Mg3ZnS4 (Pm-3m) by RPBE (remark: without LO-TO splitting) → highest Γ-point phonon frequency 286 cm-1
TaMn2Al (Fm-3m) by SevenNet-l3i5 (machine-learned potential) (remark: without LO-TO splitting) → highest Γ-point phonon frequency 322 cm-1